DFT results

| crystal | case | method | remark | ΔE vs. polar Pca21 film [meV per formula unit] |
|---|---|---|---|---|
| Hf<sub>0.5</sub>Zr<sub>0.5</sub>O<sub>2</sub> (polar orthorhombic Pca2₁) doped with Ga on 6.25% of the cation sublattice and charge-balanced by vacancies on 1.56% of O sites | film constrained in plane to the (001) net of the polar phase, biaxially strained by -3%, own lowest-energy orientation, alloy modeled by one Hf<sub>15</sub>Zr<sub>15</sub>Ga<sub>2</sub>O<sub>63</sub> SQS | r2SCAN+rVV10 | not checked against measurements | -59.0 |
| antipolar orthorhombic (Pbca) ZrO<sub>2</sub> doped with 6.25 cat.% Sc, charge-compensated by oxygen vacancies on 1.56% of the O sites | film constrained in plane to the (111) net of the polar phase, biaxially strained by +2%, own lowest-energy orientation, alloy modeled by one Zr<sub>30</sub>Sc<sub>2</sub>O<sub>63</sub> SQS | r2SCAN+rVV10 | not checked against measurements | -1.4 |
| tetragonal (P42/nmc) ZrO2 with Si on 6.25% of the cation sites | clamped to the polar phase's (111) plane at -2% biaxial strain, in its own lowest orientation, one quasi-random Zr30Si2O64 cell | HSE06 on r2SCAN+rVV10 geometries | the same calculation in r2SCAN+rVV10 missed its lab check; the polar phase is strongly distorted | -61.7 |
| Hf<sub>0.5</sub>Zr<sub>0.5</sub>O<sub>2</sub> (polar orthorhombic Pca2₁) doped with Y on 6.25% of the cation sublattice and charge-balanced by vacancies on 1.56% of O sites | film constrained in plane to the (001) net of the polar phase, biaxially strained by -2%, own lowest-energy orientation, alloy modeled by one Hf<sub>15</sub>Zr<sub>15</sub>Y<sub>2</sub>O<sub>63</sub> SQS | DFT (PBEsol) | not checked against measurements | -23.4 |
| antipolar orthorhombic (Pbca) ZrO<sub>2</sub> doped with 6.25 cat.% Y, charge-compensated by oxygen vacancies on 1.56% of the O sites | film constrained in plane to the (111) net of the polar phase, biaxially strained by -3%, own lowest-energy orientation, alloy modeled by one Zr<sub>30</sub>Y<sub>2</sub>O<sub>63</sub> SQS | DFT (PBEsol) | not checked against measurements | -6.7 |
| tetragonal P42/nmc HfO<sub>2</sub> with Al substituting 6.25% of the cation sites and charge-compensating vacancies on 1.56% of the O sites | film constrained in plane to the (001) net of the polar phase, biaxially strained by +1%, own lowest-energy orientation, alloy modeled by one Hf<sub>30</sub>Al<sub>2</sub>O<sub>63</sub> SQS | DFT (LDA) | the same calculation in r2SCAN+rVV10 missed its lab check; the tetragonal cell is distorted, and is tetragonal only on average | 23.3 |
| tetragonal (P42/nmc) Hf0.5Zr0.5O2 with Gd on 6.25% of the cation sites and compensating vacancies on 1.56% of the O sites | clamped to the polar phase's (111) plane at +3% biaxial strain, in its own lowest orientation, one quasi-random Hf15Zr15Gd2O63 cell | DFT (LDA) | the same calculation in r2SCAN+rVV10 missed its lab check; the tetragonal cell is distorted, and is tetragonal only on average | -14.0 |
| magnesium-doped HfO<sub>2</sub>, monoclinic P21/c polymorph, 3.12% cation-site substitution, 1.56% of O sites vacant as compensation | film constrained in plane to the (111) net of the polar phase, biaxially strained by +1%, own lowest-energy orientation, alloy modeled by one Hf<sub>31</sub>MgO<sub>63</sub> SQS | HSE06 on r2SCAN+rVV10 geometries | not checked against measurements | 38.4 |
| polar orthorhombic (Pca21) ZrO2 with Ca on 3.12% of the cation sites and compensating vacancies on 1.56% of the O sites | clamped to the polar phase's (111) plane at -1% biaxial strain, in its own lowest orientation, one quasi-random Zr31CaO63 cell | DFT (PBEsol) | not checked against measurements | 0.0 |
| germanium-doped Hf<sub>0.5</sub>Zr<sub>0.5</sub>O<sub>2</sub>, antipolar orthorhombic phase (Pbca), dopant concentration 6.25% of cation sites | film constrained in plane to the (001) net of the polar phase, biaxially strained by -3%, own lowest-energy orientation, alloy modeled by one Hf<sub>15</sub>Zr<sub>15</sub>Ge<sub>2</sub>O<sub>64</sub> SQS | HSE06 on r2SCAN+rVV10 geometries | not checked against measurements | -44.0 |
| antipolar orthorhombic (Pbca) Hf<sub>0.5</sub>Zr<sub>0.5</sub>O<sub>2</sub> doped with 6.25 cat.% La, charge-compensated by oxygen vacancies on 1.56% of the O sites | film constrained in plane to the (001) net of the polar phase, biaxially strained by +1%, own lowest-energy orientation, alloy modeled by one Hf<sub>15</sub>Zr<sub>15</sub>La<sub>2</sub>O<sub>63</sub> SQS | DFT (PBEsol) | not checked against measurements | -10.5 |
| magnesium-doped Hf<sub>0.5</sub>Zr<sub>0.5</sub>O<sub>2</sub>, monoclinic P21/c polymorph, 3.12% cation-site substitution, 1.56% of O sites vacant as compensation | film constrained in plane to the (111) net of the polar phase, biaxially strained by +3%, own lowest-energy orientation, alloy modeled by one Zr<sub>16</sub>Hf<sub>15</sub>MgO<sub>63</sub> SQS | HSE06 on r2SCAN+rVV10 geometries | not checked against measurements | -46.2 |
| titanium-doped ZrO<sub>2</sub>, antipolar orthorhombic phase (Pbca), dopant concentration 6.25% of cation sites | film constrained in plane to the (001) net of the polar phase, biaxially strained by -3%, own lowest-energy orientation, alloy modeled by one Zr<sub>30</sub>Ti<sub>2</sub>O<sub>64</sub> SQS | DFT (PBEsol) | not checked against measurements | -76.6 |
| Ti-substituted Pca2₁ Hf<sub>0.5</sub>Zr<sub>0.5</sub>O<sub>2</sub>, 6.25% of cation sites | film constrained in plane to the (111) net of the polar phase, biaxially strained by +2%, own lowest-energy orientation, alloy modeled by one Hf<sub>15</sub>Zr<sub>15</sub>Ti<sub>2</sub>O<sub>64</sub> SQS | DFT (LDA) | not checked against measurements | 0.0 |
| calcium-doped HfO<sub>2</sub>, monoclinic P21/c polymorph, 3.12% cation-site substitution, 1.56% of O sites vacant as compensation | film constrained in plane to the (001) net of the polar phase, biaxially strained by -3%, own lowest-energy orientation, alloy modeled by one Hf<sub>31</sub>CaO<sub>63</sub> SQS | DFT (PBEsol) | not checked against measurements | -41.5 |
| tetragonal (P42/nmc) ZrO2 with Mg on 3.12% of the cation sites and compensating vacancies on 1.56% of the O sites | clamped to the polar phase's (111) plane at -1% biaxial strain, in its own lowest orientation, one quasi-random Zr31MgO63 cell | DFT (LDA) | the same calculation in r2SCAN+rVV10 missed its lab check | -6.7 |
| tetragonal (P42/nmc) ZrO2 with Gd on 6.25% of the cation sites and compensating vacancies on 1.56% of the O sites | clamped to the polar phase's (001) plane at -2% biaxial strain, in its own lowest orientation, one quasi-random Zr30Gd2O63 cell | DFT (LDA) | the same calculation in r2SCAN+rVV10 missed its lab check | -37.6 |
| antipolar orthorhombic (Pbca) ZrO<sub>2</sub> doped with 6.25 cat.% Al, charge-compensated by oxygen vacancies on 1.56% of the O sites | film constrained in plane to the (001) net of the polar phase, biaxially strained by 0%, own lowest-energy orientation, alloy modeled by one Zr<sub>30</sub>Al<sub>2</sub>O<sub>63</sub> SQS | DFT (LDA) | not checked against measurements | 6.1 |
| monoclinic (P21/c) HfO2 with Sr on 3.12% of the cation sites and compensating vacancies on 1.56% of the O sites | clamped to the polar phase's (001) plane at -3% biaxial strain, in its own lowest orientation, one quasi-random Hf31SrO63 cell | DFT (LDA) | not checked against measurements | -24.3 |
| yttrium and tantalum co-doped ZrO<sub>2</sub>, monoclinic P21/c polymorph, 6.25% and 6.25% of cation sites respectively | film constrained in plane to the (001) net of the polar phase, biaxially strained by 0%, own lowest-energy orientation, alloy modeled by one Zr<sub>28</sub>Y<sub>2</sub>Ta<sub>2</sub>O<sub>64</sub> SQS | DFT (PBEsol) | not checked against measurements | -41.8 |
| tetragonal Hf<sub>0.5</sub>Zr<sub>0.5</sub>O<sub>2</sub>:Ce (P42/nmc, Ce at 6.25% of cations) | film constrained in plane to the (111) net of the polar phase, biaxially strained by +2%, own lowest-energy orientation, alloy modeled by one Hf<sub>15</sub>Zr<sub>15</sub>Ce<sub>2</sub>O<sub>64</sub> SQS | DFT (LDA) | the same calculation in r2SCAN+rVV10 missed its lab check; the tetragonal cell is distorted, and is tetragonal only on average | 13.4 |
| germanium-doped ZrO<sub>2</sub>, monoclinic P21/c polymorph, 6.25% cation-site doping | film constrained in plane to the (111) net of the polar phase, biaxially strained by +2%, own lowest-energy orientation, alloy modeled by one Zr<sub>30</sub>Ge<sub>2</sub>O<sub>64</sub> SQS | DFT (r2SCAN) | not checked against measurements; the polar phase is strongly distorted | 5.1 |
| orthorhombic HfO<sub>2</sub> (space group Pbca, antipolar) | in-plane lattice fixed to the polar phase's (111) plane at -1% biaxial strain, most stable orientation of this phase | HSE06 on r2SCAN+rVV10 geometries | not checked against measurements | -17.9 |
| P21/c-phase HfO<sub>2</sub> with an uncompensated oxygen-vacancy concentration of 1.56% of oxygen sites | epitaxially constrained to the polar phase's 0% biaxially strained (111) plane, in its own most stable orientation, Hf<sub>32</sub>O<sub>63</sub> cell | r2SCAN+rVV10 | not checked against measurements; the monoclinic phase is strongly distorted | 51.5 |
| tetragonal (P42/nmc) ZrO2 with Ba on 3.12% of the cation sites and compensating vacancies on 1.56% of the O sites | clamped to the polar phase's (001) plane at +1% biaxial strain, in its own lowest orientation, one quasi-random Zr31BaO63 cell | r2SCAN+rVV10 | this method missed its lab check; the tetragonal cell is distorted, and is tetragonal only on average | 30.5 |
| orthorhombic Hf<sub>0.5</sub>Zr<sub>0.5</sub>O<sub>2</sub> (space group Pbca, antipolar) | film constrained in plane to the (111) net of the polar phase, biaxially strained by +1%, own lowest-energy orientation, alloy modeled by one Hf<sub>16</sub>Zr<sub>16</sub>O<sub>64</sub> SQS | DFT (r2SCAN) | not checked against measurements | -7.3 |
| scandium-doped Hf<sub>0.5</sub>Zr<sub>0.5</sub>O<sub>2</sub>, monoclinic P21/c polymorph, 6.25% cation-site substitution, 1.56% of O sites vacant as compensation | film constrained in plane to the (001) net of the polar phase, biaxially strained by +2%, own lowest-energy orientation, alloy modeled by one Hf<sub>15</sub>Zr<sub>15</sub>Sc<sub>2</sub>O<sub>63</sub> SQS | DFT (PBEsol) | not checked against measurements | -86.6 |
| tetragonal HfO<sub>2</sub>:Ce (P42/nmc, Ce at 6.25% of cations) | film constrained in plane to the (001) net of the polar phase, biaxially strained by -2%, own lowest-energy orientation, alloy modeled by one Hf<sub>30</sub>Ce<sub>2</sub>O<sub>64</sub> SQS | r2SCAN+rVV10 | this method missed its lab check | 57.8 |
| barium-doped HfO<sub>2</sub>, monoclinic P21/c polymorph, 3.12% cation-site substitution, 1.56% of O sites vacant as compensation | film constrained in plane to the (111) net of the polar phase, biaxially strained by +2%, own lowest-energy orientation, alloy modeled by one Hf<sub>31</sub>BaO<sub>63</sub> SQS | DFT (LDA) | not checked against measurements | -12.0 |
| tetragonal P42/nmc Hf<sub>0.5</sub>Zr<sub>0.5</sub>O<sub>2</sub> with Ca substituting 3.12% of the cation sites and charge-compensating vacancies on 1.56% of the O sites | film constrained in plane to the (001) net of the polar phase, biaxially strained by -2%, own lowest-energy orientation, alloy modeled by one Zr<sub>16</sub>Hf<sub>15</sub>CaO<sub>63</sub> SQS | r2SCAN+rVV10 | this method missed its lab check | 29.0 |
| ZrO<sub>2</sub>, tetragonal, S.G. P42/nmc | in-plane lattice fixed to the polar phase's (001) plane at 0% biaxial strain, most stable orientation of this phase | HSE06 on r2SCAN+rVV10 geometries | the same calculation in r2SCAN+rVV10 missed its lab check | 37.0 |
| monoclinic (P21/c) Hf0.5Zr0.5O2 with Si on 6.25% of the cation sites | clamped to the polar phase's (111) plane at -1% biaxial strain, in its own lowest orientation, one quasi-random Hf15Zr15Si2O64 cell | DFT (PBEsol) | not checked against measurements; the monoclinic phase is strongly distorted | -8.8 |